DFT results

formula, symmetry, case, theory, remark, result, expt.
TiAu, "P4/mmm, no. 123", -, PBEsol, -, density of states N(E) averaged over approximately EF ± 0.2 eV 1.186 states/eV per atom; average Fermi velocity 4.351 10⁵ m/s; ħω_p (directional average) 6.618 eV; in-plane Drude plasma frequency 6.991 eV; free-carrier plasma energy in the c direction 5.802 eV; ⟨ρλ⟩ (orientational average) 5.642 10⁻¹⁶ Ω m², -
B11 TiCu, -, -, HSE06, -, density of states N(E) averaged over approximately EF ± 0.2 eV 0.438 states/eV per atom; average Fermi velocity 4.822 10⁵ m/s, -
LiBaP, "P4/nmm, no. 129", -, SevenNet-l3i5 (machine-learned potential), -, elastic constant C44 22.34 GPa; Poisson's ratio from the Hill-averaged bulk and shear moduli 0.232; polycrystalline longitudinal sound velocity 4.146 km/s; transverse acoustic velocity vT in polycrystalline form 2.450 km/s; ΘD (elastic) 276.7 K, -
Co2RhNi3Sc6, Immm, -, r2SCAN, -, lowest Γ-point phonon frequency excluding acoustic modes (imaginary reported as negative) 99.97 cm⁻¹, -
VNi, "P21/m, no. 11", -, r2SCAN+SOC, -, density of states N(E) averaged over approximately EF ± 0.2 eV 1.178 states/eV per atom, -
rutile-type SiO2, -, -, r2SCAN, doubtful: it includes the strain energy of another functional's geometry, formation energy -2.80 eV per atom, "formation enthalpy = -874.4 kJ/mol (stishovite, 298 K)"
HfZrLi2, "P4mm, no. 99", same cell size and shape as HfZrAg2, r2SCAN, -, lowest Γ-point phonon frequency excluding acoustic modes (imaginary reported as negative) 131.1 cm⁻¹, -
NiLa3O, "Pm-3m, no. 221", -, vdW-DF2, -, lowest Γ-point phonon frequency excluding acoustic modes (imaginary reported as negative) -46.23 cm⁻¹, -
BeHg2O3, "Imm2, no. 44", -, PBEsol, -, formation energy -0.97 eV per atom, -
Si3C, "Imm2, no. 44", under biaxial strain of -4.5% in the (001) plane, r2SCAN, -, first-shell Si bond distance (max.) 2.287 Å; strain along the (001) plane normal 2.651 %, -
NbSi4C5, "I-4, no. 82", -, r2SCAN, without LO-TO splitting, maximum zone-center phonon frequency (no LO-TO splitting) 791 cm⁻¹, -
SrPbCu2As2, P-3m1, on the lattice of SrBaCu2As2, PET-OMat-S (machine-learned potential), without LO-TO splitting, maximum zone-center phonon frequency (no LO-TO splitting) 164 cm⁻¹, -
Sr5MgSe4S2, "C2/m, no. 12", -, evGW@r2SCAN, -, theoretical energy band gap 4.11 eV, -
Al3PSb2, "P3m1, no. 156", -, LDA, -, formation energy -0.27 eV per atom, -
Co2Pt8ZnCd, I4/mmm, -, r2SCAN, -, unit-cell edge length a 3.909 Å; c 23.13 Å; D_calc 17.45 g/cm3; average nearest-neighbor distance ⟨dNN⟩ 2.695 Å; shortest Zn–neighbor distance in the first coordination shell 2.764 Å; first-shell Zn bond distance (max.) 2.774 Å, -
InGeSb2, "R-3m, no. 166", same cell size and shape as InSnSb2, OFR2, -, theoretical energy band gap 0.00 eV, -
YNb2Ge2, "I4/mmm, no. 139", -, r2SCAN, -, volume 19.6 Å³/atom, -
Cu3Au-type MnNi3, -, +2% uniaxial strain parallel to [001], MEAM (force field), -, lowest Γ-point phonon frequency excluding acoustic modes (imaginary reported as negative) 205.3 cm⁻¹, -
CdZn4SSe4, "Imm2, no. 44", -, PET-OMAD-S (machine-learned potential), -, formation energy -0.67 eV per atom, -
In3GaP3As, Amm2, -, HSE06, -, theoretical energy band gap 1.24 eV, -
Cd2SnS3, Immm, -, PET-MAD-S 1.6 (machine-learned potential), -, G_VRH 28.99 GPa; Young's modulus (Voigt–Reuss–Hill average) 75.87 GPa; Γ-point frequency of the computational cell's topmost phonon branch 255.2 cm⁻¹; Poisson's ratio from the Hill-averaged bulk and shear moduli 0.309; polycrystalline longitudinal sound velocity 4.312 km/s; transverse acoustic velocity vT in polycrystalline form 2.268 km/s, -
MgO, Fm-3m, -, B1WC, -, theoretical smallest valence-to-conduction band gap at the same k-point 6.273 eV, band gap = 7.7 eV (approximate)
LaPd2Sn2, C2/m, -, HSEsol, -, theoretical energy band gap 0.00 eV, -
Li4Zn4AsP3, "Cm, no. 8", -, vdW-DF2, -, LiZnAs–LiZnP mixing energy (P63mc endmembers as reference) 4.372 meV per atom, -
Ti4GaSnN2, P-6m2, on the lattice of Zr4GaSnN2, WC, -, density of states N(E) averaged over approximately EF ± 0.2 eV 0.721 states/eV per atom, -
Ca4MgTe5, "R-3m, no. 166", -, DD-r2SCANH, -, theoretical smallest valence-to-conduction band gap at the same k-point 3.675 eV, -
Sn2As2Te5, "P-3m1, no. 164", under biaxial strain of +2% in the (0001) plane, r2SCAN+rVV10, without LO-TO splitting, maximum zone-center phonon frequency (no LO-TO splitting) 172 cm⁻¹, -
SrCd5O6, "C2/m, no. 12", -, MACE-MPA-0+D3(BJ) (machine-learned potential), -, compression modulus 115 GPa, -
IrNiCu, P3m1, on the lattice of CoNiCu, optB88-vdW, -, density of states N(E) averaged over approximately EF ± 0.2 eV 1.114 states/eV per atom; average Fermi velocity 2.958 10⁵ m/s; spin polarization P close to the Fermi level -13.35 %; largest single-site spin moment (m_max) 0.389 μB, -
ZrAgCu4, "F-43m, no. 216", -, PBEsol, -, lowest Γ-point phonon frequency excluding acoustic modes (imaginary reported as negative) 116.4 cm⁻¹, -
TaIr2Cu, "I4/mmm, no. 139", under biaxial strain of +0.8% in the (001) plane, r2SCAN, -, volume 14.5 Å³/atom, -
KGeP, "P3m1, no. 156", -, PET-OMat-S+D3(BJ) (machine-learned potential), -, lowest Γ-point phonon frequency excluding acoustic modes (imaginary reported as negative) 96.84 cm⁻¹, -